r²SCAN gives CaZrN2 (I41/amd) an average volume per atom of 13.2 Å³/atom.
r²SCAN predicts that Y3Au (Pnma) has a crystallographic density D_x of 6.62 g/cm3, a signed distance to the hull of all other phases (positive above) of 23 meV/atom, an atomisation energy per atom of 4.45 eV atom⁻¹ and a density of states at the Fermi level of 0.95 per eV per atom.
AFQMC on cohesion (with the RPA's size correction) gives LiSi2N3 (Cmc21) an auxiliary-field QMC cohesive energy E_coh of 5.617 eV atom⁻¹ and a fraction of the cohesive energy due to electron correlation of 36 %.
r2SCAN+rVV10 predicts that Sb6O13 (Cm) has an average volume per atom of 14.6 Å³/atom.
the RPA on formation and cohesion (on r2SCAN's orbitals) gives LiHC2O2 (P21/c) a formation energy from exact exchange plus RPA correlation (EXX+RPA) of -1.10 eV atom⁻¹ and a RPA cohesive energy of 4.91 eV atom⁻¹.
r²SCAN predicts that the Y2Ir2Ge(001) surface (C2/c) has a surface energy σ of 1.44 J m-2.
r2SCAN+U+rVV10 gives Mn2SiO3(OH)2·H2O (Pca21) a ΔE_f of -1.87 eV atom⁻¹.
r²SCAN predicts that Pt2ThO6 (P-31m) (ISPIN = 1) has a bulk modulus B_0 of 195 GPa.
r²SCAN gives the ScAu8(100) surface (I4/mmm) a work function Φ of 4.93 eV.
r2SCAN+DMFT at 600 K with J = 1 eV and a fixed double counting predicts that mu-Mo6Fe7 (j: 1.0, double counting: fixed, kelvin: 600) has a DMFT magnetic-ion character of the band-edge states (lesser of the two edge values, 0 if there is no gap or a broad band defines it) of 0.00 %.
r2SCAN+DMFT at 600 K, paramagnetic gives Y3VO6 (Ia-3) (double counting: following, bands: r2scan, kelvin: 600) a computed energy gap of the paramagnetic state from dynamical mean-field theory of 1.8 eV, a largest PM-state long-lived site magnetic moment along one axis calculated with DMFT of 1.96 Bohr magnetons and a max. local √⟨m_z²⟩ (DMFT) of 2.13 Bohr magnetons.
r²SCAN gives the Heusler Fe2MnSi(110) surface a surface energy σ of 2.29 J m-2.
r2SCAN+rVV10 gives AgZn2InTe4 (I-4) a ΔE_f of -0.42 eV atom⁻¹.
r²SCAN predicts that LaNiPN (P4/nmm) has a bulk modulus B_0 of 158 GPa.
r2SCAN+rVV10 predicts that the (111) surface of Li5Hf3Se8 (P4332) has a surface energy σ of 0.75 J m-2.
r2SCAN+U predicts that Sr2AgPb2FeO6 (Pnc2) has a ΔE_f of -1.91 eV atom⁻¹.